{"compound": "Ba1 Co1 O2", "space_group": "P3121", "system": "(01-11)-oriented surface, terminated by half a plane of O, with half a plane of Ba, half a plane of O and Co beneath, from the bulk band edges", "method": "HSE06", "CBM depth below vacuum [eV]": 1.3}
{"compound": "LaFe4Al8", "space_group": "I4/mmm", "system": "(101) surface, ending in LaFe2Al2 over Al and, on the other side, ending in Al over Al and Fe2Al2", "method": "r2SCAN", "average surface energy [J m⁻²]": 1.68, "directionally averaged mean tensile surface stress f [N/m]": 1.1}
{"compound": "silicon diselenide", "space_group": "I4/mcm", "system": "substitutional B impurity at the Si site", "method": "r²SCAN+rVV10 with HSE06 band edges", "(0/−1) thermodynamic transition level above the valence band edge [eV]": 0.95, "(0/−1) thermodynamic transition level below the conduction band edge [eV]": 1.56}
{"compound": "Ba3Sc2O5S", "space_group": "P4/mmm", "system": "Ba migration by the interstitial mechanism, charge: 2, path: the easiest", "method": "r²SCAN on a learned potential's paths", "diffusion energy barrier [eV]": 0.12}